With r2SCAN, we obtain for an O atom (bonded to 2 In and 1 Zn; to 3 In and 1 Zn without the defect; 3.78 Å from the defect) at an O vacancy holding two H (charge +2; as one H on metal and a hydroxyl; the missing O was bonded to 2 In, 1 Ga and 1 Zn; nearest metals Ga at 1.9 Å, Zn at 2.1 Å, In at 2.3 Å, In at 2.5 Å and Zn at 3.3 Å) in a-InGaZnO4 (cooling rate 3 K/ps) (remark: not checked against measurements; a learned potential made the glass; without the cell's charged background, about 0.2 eV higher per unit of positive charge; with the core hole its sign may differ) an O 1s binding energy shift in the initial-state approximation, relative to the O mean in the pristine film of -0.43 eV and a ΔE_B(O 1s, initial state) with respect to the same site in the defect-free cell of -0.27 eV.